Calculated properties

Within PET-OMAD-S (machine-learned potential), cubic nickel rhodium silicide NiRh3Si8 [#221] is found to have a polycrystalline shear modulus in the Voigt-Reuss-Hill approximation of 43.24 GPa, an E_VRH of 119.1 GPa, a maximum phonon frequency at Γ (simulation cell) of 394.2 cm⁻¹, an energy of mixing ΔE_mix (reference states: NiSi2 and RhSi2, both in space group Fm-3m) of -22.97 meV atom⁻¹, a ν_H of 0.377 and an isotropic aggregate V_P of 6.195 km/s.
Within MACE-MPA-0+D3(BJ) (machine-learned potential), InGaSSe [R3m] is found to have a polycrystalline shear modulus in the Voigt-Reuss-Hill approximation of 21.62 GPa, an E_VRH of 54.21 GPa, an elastic tensor component C11 of 80.88 GPa, an elastic tensor component C12 of 28.58 GPa, an elastic tensor component C13 of 14.04 GPa and an elastic tensor component C33 of 61.64 GPa.
Within PET-OMat-S (machine-learned potential), monoclinic NbTiGeSi3 [#5] is found to have a polycrystalline shear modulus in the Voigt-Reuss-Hill approximation of 106.3 GPa, an E_VRH of 256.9 GPa, a ν_H of 0.208, an isotropic aggregate V_P of 7.236 km/s, a polycrystalline transverse sound velocity of 4.393 km/s and a Debye characteristic temperature from elastic data of 586.5 K.
Within PET-OMAD-S (machine-learned potential), Be2PN3 [Cmc21] is found to have a polycrystalline shear modulus in the Voigt-Reuss-Hill approximation of 174.3 GPa, an E_VRH of 413.6 GPa, a ν_H of 0.186, an isotropic aggregate V_P of 11.84 km/s, a polycrystalline transverse sound velocity of 7.352 km/s and a Debye characteristic temperature from elastic data of 1216 K.
Within PET-OMAD-S (machine-learned potential), tetragonal Cd5OTe4 [#119] is found to have a polycrystalline shear modulus in the Voigt-Reuss-Hill approximation of 10.04 GPa, an E_VRH of 28.16 GPa, an elastic tensor component C11 of 72.58 GPa, an elastic tensor component C12 of 38.08 GPa, an elastic tensor component C13 of 40.57 GPa and an elastic tensor component C33 of 53.59 GPa.
Within MACE-MPA-0 (machine-learned potential), orthorhombic Sc-Ni compound ScNi5 [#65] is found to have a polycrystalline shear modulus in the Voigt-Reuss-Hill approximation of 71.48 GPa, an E_VRH of 185.3 GPa, a ν_H of 0.296, an isotropic aggregate V_P of 5.668 km/s, a polycrystalline transverse sound velocity of 3.049 km/s and a Debye characteristic temperature from elastic data of 440.5 K.
Within PET-OMAD-S (machine-learned potential), kesterite Ag2ZnSiSe4 is found to have a polycrystalline shear modulus in the Voigt-Reuss-Hill approximation of 17.03 GPa, an E_VRH of 46.66 GPa, an elastic tensor component C11 of 78.60 GPa, an elastic tensor component C12 of 54.59 GPa, an elastic tensor component C13 of 51.63 GPa and an elastic tensor component C33 of 68.17 GPa.
tetragonal cerium nickel oxide Ce3Ni2O6 [#139] was studied in PET-OMat-S (machine-learned potential), where its polycrystalline shear modulus in the Voigt-Reuss-Hill approximation equals 51.01 GPa, its E_VRH equals 136.1 GPa, its elastic tensor component C11 equals 274.7 GPa, its elastic tensor component C12 equals 115.3 GPa, its elastic tensor component C13 equals 56.76 GPa and its elastic tensor component C33 equals 237.9 GPa.